Ge3Si2C in P3m1
functional: PET-OMAD-S (machine-learned potential)
E_f: 0.35 eV/atom

orthorhombic CsKMgPb in Ama2
functional: PET-MAD-S 1.6 (machine-learned potential)
E_f: -0.22 eV/atom

orthorhombic NbIrCo2 in Amm2
functional: SevenNet-0 (machine-learned potential)
E_f: -0.30 eV/atom

tetragonal Ni5InP in P4/mmm
functional: DFT (LDA)
E_f: -0.39 eV/atom

monoclinic CoPtV2Si4 in Pm
functional: DFT (r2SCAN)
remark: doubtful: it relaxed to a cell whose proportions differ from the given one's by over 8%
E_f: -0.38 eV/atom

tetragonal BaPbO2 in P4/mmm
functional: DFT (r2SCAN)
E_f: -1.91 eV/atom

rhombohedral Cu5NiSn2 in R3m
functional: DFT (r2SCAN)
E_f: 0.04 eV/atom

triclinic Cu2ZnGeS3Te in P1, P1 ordering, 42% unlike pairs
functional: DFT (r2SCAN)
E_f: -0.44 eV/atom

cubic AuRh7 in Fm-3m
functional: DFT (PBEsol)
E_f: 0.11 eV/atom

Mn2CuGa in F-43m
functional: RPA@PBEsol
remark: doubtful: it includes the strain energy of another functional's geometry
E_f: -0.12 eV/atom

Ag2ZnSnS4 in I-42m
functional: PET-OMat-S (machine-learned potential)
E_f: -0.39 eV/atom

Ag2BiSbO4 in C2
functional: DFT (r2SCAN)
E_f: -0.86 eV/atom

monoclinic AgZnGaSe3 in Cm
functional: DFT (r2SCAN)
E_f: -0.62 eV/atom

hexagonal Pt2Zn4GaSi in P-6m2
functional: PET-OMAD-S (machine-learned potential)
E_f: -0.40 eV/atom

Cu3In2Sn3 in R-3m
functional: DFT (r2SCAN)
E_f: 0.28 eV/atom

tetragonal ScTiNi2 in P4/mmm
functional: DFT (r2SCAN)
E_f: -0.43 eV/atom

orthorhombic RaSr2PdO5 in Immm
functional: DFT (PBEsol)
E_f: -2.12 eV/atom

rhombohedral Na2LiAu3C6 in R32
functional: BEEF-vdW
E_f: 0.13 eV/atom

rhombohedral Cd2Mg5S7 in R3m
functional: hybrid DFT (HSE06)
remark: doubtful: it includes the strain energy of another functional's geometry
E_f: -1.32 eV/atom

tetragonal ZrNbSi2Bi2 in P4mm
functional: DFT (r2SCAN)
E_f: -0.32 eV/atom

tetragonal Cs2N3Cl in P4/mbm
functional: DFT (r2SCAN)
E_f: -0.90 eV/atom

SrRuN3 in Cmcm
functional: MACE-MPA-0 (machine-learned potential)
E_f: -0.26 eV/atom

orthorhombic WV2C in Cmcm
functional: DFT (r2SCAN)
E_f: -0.29 eV/atom

orthorhombic Sn2Si2CGe3 in Cmm2
functional: DFT (PBEsol)
E_f: 0.32 eV/atom

orthorhombic LuInS3 in Cmc21
functional: rev-vdW-DF2
E_f: -1.38 eV/atom

hexagonal Mn3GeSn2 in P6/mmm, FM state
functional: DFT (PBEsol)
E_f: -0.03 eV/atom

tetragonal Zr2CoZn in P4/mmm
functional: vdW-DF
remark: not the ground state; doubtful: it includes the strain energy of another functional's geometry
E_f: -0.26 eV/atom

tetragonal Au3Ag4 in I4/mmm
functional: r2SCAN+D3(BJ)-ATM+SOC
remark: doubtful: it includes the strain energy of another functional's geometry
E_f: -0.02 eV/atom

YInOSe2 in P4/nmm
functional: DFT (r2SCAN)
E_f: -2.03 eV/atom

rhombohedral InGa4Al2N7 in R3m
functional: SevenNet-0 (machine-learned potential)
E_f: -0.65 eV/atom

trigonal TiTaSTe3 in P3m1
functional: DFT (LDA)
E_f: -0.72 eV/atom

trigonal TiSn3S8 in P3m1
functional: rev-vdW-DF2
E_f: -0.73 eV/atom